| Compound | Symmetry | Case | Theory | Result |
|---|---|---|---|---|
| ordered Sn₀.₂₅Ge₀.₃₇₅Si₀.₃₇₅ | Cm, no. 8 | under uniaxial strain of +2.4% in the [100] direction | GGA-PBEsol | volume 24.7 Å³ per atom |
| RbCs4Cl3Br2 | P4/mmm | - | HSE06@PBE | computed smallest direct gap 5.532 eV |